Computed values

According to r2SCAN+rVV10, CrRbGeSe3 (P21/m) has a volume of 26.1 Å³ per atom.

At the r²SCAN level, Ga3Co8Mn4Ge (R-3m) shows a plasma frequency of 2.92 eV, a rms Fermi velocity of 2.68 ×10⁵ m/s, a resistivity times mean free path of 17.3 ×10⁻¹⁶ Ω m², a lowest plasma frequency of 2.84 eV, a highest plasma frequency of 2.96 eV and a resistivity times mean free path along best axis of 16.7 ×10⁻¹⁶ Ω m².

At the r²SCAN level, ZnPtSr (P4/nmm) shows an absorption of a small sphere in water (400 to 700 nm) of 19 μm²/μm³ and an absorption of a small sphere in water (700 to 1350 nm) of 4.9 μm²/μm³.

According to r2SCAN+U, CoMnP2O8 (P21/m) has a bulk modulus of 67 GPa.

At the r²SCAN level, GaPt (P213) shows a permittivity at 633 nm (ε1) of 7.4 and a permittivity at 633 nm (ε2) of 17.

According to r²SCAN, ZnPt2Ti (Pmmn) has a volume of 14.7 Å³ per atom.

According to r²SCAN, LaMgRh2Si2 (P-3m1) has a formation energy of -0.92 eV per atom.

According to r²SCAN, Zn6PdHf2 (P-3m1) has an interband ε2 (3 eV) of 11 and an interband ε2 (5 eV) of 8.9.